KZn4As3 [#123] by PET-OMAD-S (machine-learned potential) => V/N 21 Å³/atom
Sn3C [#156] by DFT-PBEsol => N(E) within ~0.2 eV of E_F 0.514 states/eV per atom, avg. Fermi velocity v_F 6.086 10⁵ m/s
CdPbO2 [#123], on the lattice of CdHgO2 by DFT (LDA) => N(E) within ~0.2 eV of E_F 0.103 states/eV per atom
ZB indium(III) arsenide by GFN1-xTB (tight binding) => bulk elastic modulus 52 GPa [measured: bulk modulus 60 GPa (zincblende)]
GeBiGaSe4, 2D form by HSE06@PBE => theoretical bandgap 1.0 eV
MnFe2Co [#10], -2% biaxial strain in the (001) plane by DFT (LDA) => N(E) within ~0.2 eV of E_F 1.608 states/eV per atom, spin polarization P close to the Fermi level 9.36 %, maximum site-projected spin moment 2.095 μB
ordered HgS0.25Se0.25Te0.5 [#6] by DFT-PBE => calculated density 7.388 g/cc, nearest-neighbor distance averaged over all atoms 2.697 Å, cell length a 7.837 Å, b 4.531 Å, c lattice constant 7.840 Å, interaxial angle β in the conventional cell 109.4 degrees
ordered Cd0.25Zn0.75Te [#38] by DFT-PBE => cell length a 4.434 Å, b 8.881 Å, c lattice constant 12.57 Å, calculated density 5.495 g/cc, nearest-neighbor distance averaged over all atoms 2.694 Å